MgTi11B24 (12-32) surface [R-3m, No. 166] | DFT (r2SCAN) | surface energy per unit area: 3.42 J/m^2
AgCuZnSiTe4 (001) surface [I-4, No. 82] | r2SCAN+rVV10 | surface energy per unit area: 0.46 J/m^2